First-principles data

LaY4ScO9 (Cm) / SevenNet-0 (machine-learned potential) / cell volume per atom 14 Å³ per atom
SnSiO4 (Cmmm) / WC / cell volume per atom 10 Å³ per atom
VCrGaC (P63mc) / MACE-MPA-0 (machine-learned potential) / cell volume per atom 12 Å³ per atom
PuAl2 (No. 191) / r2SCAN (remark: not the ground state; doubtful: it relaxed to a cell whose proportions differ from the given one's by over 8%) / cell volume per atom 20 Å³ per atom
NaHgPbSb (No. 216) / MACE-MPA-0 (machine-learned potential) / cell volume per atom 29 Å³ per atom
TaNbPd (P4/nmm), -3% biaxial strain in the (001) plane / PBEsol / cell volume per atom 16 Å³ per atom
RbIrS2 (P-3m1) / LDA / cell volume per atom 20 Å³ per atom
Nb2Ga (No. 139) / PET-OMAD-S (machine-learned potential) / cell volume per atom 17 Å³ per atom